[HSE06 ΔSCF on r2SCAN geometries] a-InZnO (In:Zn = 1:5), Zn atom (neighbours O at 1.84, 1.87 and 1.92 Å; nearest metal Zn at 2.89 Å; 2.66 Å from the defect) at an O vacancy (charge +2; the missing O was bonded to 3 In and 2 Zn; nearest metals In at 2.5 Å, In at 2.5 Å, Zn at 2.5 Å, In at 2.6 Å and Zn at 2.7 Å) (remark: not checked against measurements; a learned potential made the glass; without the cell's charged background, about 0.2 eV higher per unit of positive charge): Zn 2p core-level shift (CLS) from the mean Zn binding energy in the pristine film = 0.70 eV
[LAK ΔSCF on r2SCAN geometries] amorphous InGaZnO4 (cooled at 3 K/ps), Zn atom (neighbours O at 1.85, 1.87 and 2.00 Å; nearest metal Ga at 3.04 Å; 2.22 Å from the defect) at an O vacancy (charge +2; the missing O was bonded to 1 In, 1 Ga and 2 Zn; nearest metals Zn at 2.2 Å, In at 2.5 Å, Ga at 2.7 Å, Zn at 3.0 Å and In at 3.5 Å) (remark: not checked against measurements; a learned potential made the glass; includes a lasting rearrangement of the glass; without the cell's charged background, about 0.2 eV higher per unit of positive charge): Zn 2p core-level shift (CLS) from the mean Zn binding energy in the pristine film = 1.05 eV
[HSE06 ΔSCF] Al2O3 on InGaZn4O7 (both amorphous), Zn atom (bonded to 3 O at 1.86 to 1.92 Å; 1.8 Å from the defect's centre; at the interface) at an O vacancy with added 2 H (charge +4; 0.3 Å into the amorphous InGaZn4O7 from the interface) in a stack (remark: atoms' shifts narrowly missed their lab check; one small model of the interface; includes a wider rearrangement of the stack; atoms move off their sites; the passivant doesn't stay bonded at the defect): zinc 2p binding energy minus its average over the interior of the amorphous InGaZn4O7 lacking the defect = 1.91 eV
[r2SCAN ΔSCF] amorphous In-Ga-Zn oxide (In:Ga:Zn = 1:3:6), Zn atom (neighbours O at 1.83, 1.85 and 1.91 Å; nearest metal Zn at 3.07 Å; 2.56 Å from the defect) at an O vacancy (charge +2; the missing O was bonded to 1 Ga and 3 Zn; nearest metals Zn at 2.2 Å, Ga at 2.5 Å, Zn at 2.6 Å, Zn at 2.7 Å and Zn at 3.4 Å) (remark: not checked against measurements; a learned potential made the glass; without the cell's charged background, about 0.2 eV higher per unit of positive charge): Zn 2p core-level shift (CLS) from the mean Zn binding energy in the pristine film = 0.63 eV
[r2SCAN ΔSCF] amorphous phase of In-Ga-Zn-O with 1:2:1 cation stoichiometry, Zn atom (neighbours O at 1.93, 1.99, 2.05 and 2.08 Å; nearest metal Ga at 2.88 Å; 2.45 Å from the defect) at interstitial H (charge +1; as a hydroxyl; nearest metals Ga at 2.4 Å, Ga at 2.4 Å, Zn at 2.4 Å, Ga at 2.7 Å and Zn at 2.8 Å) (remark: not checked against measurements; a learned potential made the glass; without the cell's charged background, about 0.2 eV higher per unit of positive charge): Zn 2p core-level shift (CLS) from the mean Zn binding energy in the pristine film = 0.25 eV
[LAK ΔSCF on r2SCAN geometries] a-GaZnO (Ga:Zn = 1:2), Zn atom (neighbours O at 1.91, 1.99, 1.99 and 2.03 Å; nearest metal Zn at 2.78 Å; 2.46 Å from the defect) at interstitial H (charge +1; as a hydroxyl; nearest metals Zn at 2.5 Å, Zn at 2.5 Å, Zn at 2.5 Å, Zn at 2.9 Å and Ga at 2.9 Å) (remark: not checked against measurements; a learned potential made the glass; without the cell's charged background, about 0.2 eV higher per unit of positive charge): Zn 2p core-level shift (CLS) from the mean Zn binding energy in the pristine film = 0.81 eV
[r2SCAN ΔSCF] a-InZnO (In:Zn = 1:3), Zn atom (neighbours O at 2.00, 2.02, 2.12 and 2.39 Å; H at 1.62 Å; nearest metal Zn at 2.81 Å; 1.62 Å from the defect) at an O vacancy holding two H (charge 0; as two H on metals; the missing O was bonded to 1 In and 3 Zn; nearest metals Zn at 2.1 Å, Zn at 2.1 Å, Zn at 2.3 Å, In at 2.3 Å and Zn at 3.2 Å) (remark: not checked against measurements; a learned potential made the glass): Zn 2p core-level shift (CLS) from the mean Zn binding energy in the pristine film = 0.33 eV
[LAK ΔSCF on r2SCAN geometries] amorphous phase of In-Ga-Zn-O with 1:1:4 cation stoichiometry, Zn atom (neighbours O at 1.93, 1.94 and 2.12 Å; H at 1.64 Å; nearest metal Zn at 2.90 Å; 1.64 Å from the defect) at an O vacancy holding one H (charge +1; as H on metal; the missing O was bonded to 4 Zn; nearest metals Zn at 2.1 Å, Zn at 2.3 Å, Zn at 2.4 Å, Zn at 2.6 Å and Zn at 3.3 Å) (remark: not checked against measurements; a learned potential made the glass; includes a lasting rearrangement of the glass; without the cell's charged background, about 0.2 eV higher per unit of positive charge): Zn 2p core-level shift (CLS) from the mean Zn binding energy in the pristine film = 0.36 eV